Calculations on W2Se3S in P-6m2 with r2SCAN+rVV10 yield an effective mass of conduction electrons within the a–b plane of 0.29 m_0.
With r2SCAN+rVV10 shifted to the HSE06 gap, we obtain for KI2 in C2/m a calculated energy difference ΔE (absorption onset minus band gap) of 0.01 eV, a photon energy at which the direct absorption coefficient reaches 10 μm⁻¹ of 2.42 eV, a direct optical absorption coefficient α at λ = 589 nm of 0.00 per μm and a theoretical maximum power conversion efficiency of a 0.5 μm thick solar cell from direct absorption of 14.4 %.